Calculated properties

dimerized Si(100) (2×1) with a monolayer of H, one on each dimer atom, surface Si atom (bonded to H and 3 Si, and to Ni of the adsorbate; 0.2 Å below the adsorbate-free surface's top heavy atom) beside the adsorbed product of the step Si-H* + Ni(iPr-amd)2 → Si-Ni(iPr-amd)* + HiPr-amd (iPr-amd = N,N'-diisopropylacetamidinato), adsorption density 0.85 nm⁻²
functional: HSE06 ΔSCF on r2SCAN+rVV10 geometries
remark: its lab check passed, but had no case like this; the product may have lower forms
core-level Si 2p3/2 binding energy (from the vacuum level of the adsorbate-free surface, calibrated to one measured line): 104.18 eV
core-level Si 2p3/2 binding-energy shift (relative to the substrate's own line): 0.27 eV

hydroxylated m-HfO2(-111), OH_t = 2.3 nm⁻² and OH_br = 2.3 nm⁻² (t = terminal, br = bridging), reaction O-SiH2(NHtBu)* + H2O → O-SiH2(OH)* + tBuNH2 (co-reactant's ligand exchange; following O-H* + SiH2(NHtBu)2 → O-SiH2(NHtBu)* + tBuNH2; the grafted Si is bonded to two O of the surface), periodic surface cell, 1.31 nm²
functional: transition-state theory on r2SCAN+rVV10
remark: this method missed its lab check on barriers; a higher saddle may lie on the way; the barrier may be largely the molecule's release from another site
log10 of the rate of crossing the barrier in s⁻¹ (from the gas at 1 Torr, per free site, 400 °C): -3.2
log10 of the rate constant of crossing the barrier in s⁻¹ (from the adsorbed state, 100 °C): -13.9
log10 of the rate constant of crossing the barrier in s⁻¹ (from the adsorbed state, 200 °C): -8.2
log10 of the rate constant of crossing the barrier in s⁻¹ (from the adsorbed state, 300 °C): -4.5
log10 of the rate constant of crossing the barrier in s⁻¹ (from the adsorbed state, 400 °C): -1.9

amorphous-phase HfOF2, reaction Hf* + 4 F* + 2 H2(g) → Hf vacancy + HfH2F2(g) + 2 HF(g) at a top Hf atom (originally bonded to 6 F), 1.39 nm^2 surface supercell
functional: r2SCAN+rVV10
remark: this method missed its lab check on which materials etch; one site of one small amorphous model
overall reaction energy per atom removed: 7.46 eV

zircon (ZrSiO4), nitrogen dopant on an oxygen site, charge +2, spin 1/2, about C1 symmetry, nucleus: O with 1 Si at 1.60 Å and 2 Zr at 2.15 to 2.35 Å, 2.5 Å from the atom with the most spin
functional: HSE06
remark: a lower, rearranged state exists
net p spin on the atom (in its PAW sphere): 0.040 electrons

cubic Ta (Im-3m), Ta-site Ge at an edge dislocation with b ∥ ⟨100⟩, b = ⟨100⟩, line direction ⟨011⟩, slip plane (011), defect spacing of 9.3 Å along the line
functional: RPBE on PBEsol geometries
remark: the same calculation in r2SCAN missed its lab check
binding energy to the dislocation (positive if they attract): 1.77 eV

trigonal Ni2Al3 (P-3m1), potassium dopant on an aluminum site, most stable of the symmetry-inequivalent sites
functional: optB86b-vdW on r2SCAN geometries
remark: not checked against measurements
solution energy (against bulk K and bulk Al): 4.92 eV

α-cristobalite SiO2(101) with OSiMe3 and OH coverages of 2.4 and 2.4 nm⁻², B atom (bonded to 3 H, and to O of the surface) of intact adsorbed BH3, adsorption density 0.61 nm⁻²
functional: PBEsol ΔSCF on r2SCAN+rVV10 geometries
remark: its lab check passed, but had no case like this; one of several forms of this termination; at best metastable, as a reacted form is lower
core-level B 1s binding energy (from the vacuum level of the adsorbate-free surface, calibrated to one measured line): 194.17 eV

monoclinic (P21/c) HfO2 with Y on 12.5% of the cation sites and W on 6.25% of the cation sites, stress-free, one quasi-random Hf26Y4W2O64 cell
functional: r2SCAN+rVV10
remark: not checked against measurements
mean optical permittivity: 4.67